First-principles data

Q: What does DFT (PBEsol) give for ordered Ga$_{0.5}$Al$_{0.5}$As$_{0.25}$Sb$_{0.75}$ (space group R3m)?
A: The K$_{0}$ is 55 GPa.

Q: What does MACE-MPA-0 (machine-learned potential) give for MgTl$_{2}$N$_{2}$ (space group R-3m)?
A: The K$_{0}$ is 83 GPa.

Task: estimate the DFT (PBE) result for ordered Hg$_{0.5}$Zn$_{0.5}$Te (space group P-4m2).
Answer: K$_{0}$ 38 GPa

Q: What does DFT (PBE) give for ordered Sc$_{0.5}$Al$_{0.5}$N (space group R-3m)?
A: The K$_{0}$ is 218 GPa.

Task: estimate the r2SCAN meta-GGA result for Sc5InN6 (space group P-3m1).
Answer: K$_{0}$ 209 GPa

Task: estimate the WC result for chalcopyrite MgGeAs$_{2}$.
Answer: K$_{0}$ 55 GPa

Task: estimate the DFT (PBE) result for ordered Na$_{0.5}$Li$_{0.5}$LaSe$_{2}$ (space group P4/mmm).
Answer: K$_{0}$ 50 GPa

Task: estimate the SevenNet-l3i5 (machine-learned potential) result for Zr$_{3}$Ge$_{3}$N$_{8}$ (space group R3) (remark: doubtful: it relaxed to a cell whose proportions differ from the given one's by over 8%).
Answer: K$_{0}$ 120 GPa

Task: estimate the MACE-MPA-0 (machine-learned potential) result for ordered Ba$_{0.5}$Sr$_{0.5}$ZrO$_{3}$ (space group Fm-3m).
Answer: K$_{0}$ 153 GPa

Q: What does PET-OMat-S (machine-learned potential) give for VNbC$_{2}$ (space group P-6m2)?
A: The K$_{0}$ is 292 GPa.

Q: What does PET-OMat-S (machine-learned potential) give for Fe$_{3}$CoPt$_{4}$ (space group C2/m)?
A: The K$_{0}$ is 189 GPa.

Q: What does PET-OMat-S (machine-learned potential) give for Ti$_{2}$MoAlC$_{2}$ (space group P6$_{3}$mc)?
A: The K$_{0}$ is 178 GPa.

Q: What does DFT (PBE) give for simple cubic Bi?
A: The K$_{0}$ is 46 GPa.
When Bi (R-3m) is measured, the bulk modulus is 31.5 GPa (300 K).

Q: What does DFT (PBEsol) give for YB$_{2}$ (space group P6/mmm) (on the lattice of ScB2)?
A: The K$_{0}$ is 296 GPa.

Task: estimate the Stillinger-Weber (force field) result for ordered ZnS$_{0.5}$Te$_{0.5}$ (space group P3m1).
Answer: K$_{0}$ 95 GPa

Q: What does SevenNet-0 (machine-learned potential) give for RbThCuS3 (space group Cmcm)?
A: The K$_{0}$ is 28 GPa.

Q: What does GFN1-xTB (tight binding) give for β-AgI (space group P6$_{3}$mc)?
A: The K$_{0}$ is 42 GPa.
When AgI (P63mc) is measured, the bulk modulus is 24 GPa (B4, 295 K).

Q: What does MACE-MPA-0 (machine-learned potential) give for Sc2Ti2O7 (space group Fd-3m)?
A: The K$_{0}$ is 192 GPa.

Task: estimate the DFT (PBE) result for PtSi (space group Pm-3m).
Answer: K$_{0}$ 182 GPa

Task: estimate the DFT-LDA result for CuAu-ordered CuInTe2 (space group P-4m2) (at 2 GPa).
Answer: K$_{0}$ 64 GPa
When CuInTe2 (chalcopyrite, I-42d) at ambient pressure is measured, the bulk modulus is 45.4 GPa.

Q: What does DFT (PBE) give for TaW (space group Cmmm) (on the lattice of HfW)?
A: The K$_{0}$ is 178 GPa.

Q: What does PET-OMat-S (machine-learned potential) give for RuCo3NiSi10 (space group Cm)?
A: The K$_{0}$ is 157 GPa.

Task: estimate the MACE-MPA-0 (machine-learned potential) result for Co$_{3}$PO$_{4}$F$_{3}$ (space group R3) (remark: doubtful: it relaxed to a cell whose proportions differ from the given one's by over 8%).
Answer: K$_{0}$ 23 GPa

Task: estimate the SevenNet-0+D3(BJ) (machine-learned potential) result for LiBiO$_{3}$ (space group R-3c).
Answer: K$_{0}$ 102 GPa

Task: estimate the rev-vdW-DF2 result for SiC (space group P-6m2).
Answer: K$_{0}$ 94 GPa
As measured, SiC (phase not stated) has a bulk modulus of 224 GPa.

Task: estimate the MACE-MPA-0 (machine-learned potential) result for Mo$_{3}$Sb$_{2}$ (space group R-3m).
Answer: K$_{0}$ 94 GPa

Task: estimate the DFT (PBEsol) result for ScAlO$_{3}$ (space group P6$_{3}$/mmc).
Answer: K$_{0}$ 206 GPa
As measured, ScAlO3 (GdFeO3-type perovskite, Pnma) has a bulk modulus of 218 GPa (isothermal, from high-pressure compression).

Task: estimate the DFT-LDA result for Li$_{3}$Zn (space group Fm-3m).
Answer: K$_{0}$ 29 GPa

Task: estimate the PET-MAD-S 1.6 (machine-learned potential) result for In$_{2}$Al$_{4}$NAs$_{5}$ (space group P3m1).
Answer: K$_{0}$ 72 GPa

Task: estimate the Stillinger-Weber (force field) result for Zn$_{3}$SeTe$_{2}$ (space group P3m1).
Answer: K$_{0}$ 69 GPa

Q: What does PET-OMat-S (machine-learned potential) give for ordered In$_{0.25}$Ga$_{0.25}$Al$_{0.5}$Sb (space group Cm)?
A: The K$_{0}$ is 44 GPa.

Q: What does PET-OMat-S+D3(BJ) (machine-learned potential) give for ordered GaTe$_{0.5}$Se$_{0.5}$ (space group Cm)?
A: The K$_{0}$ is 27 GPa.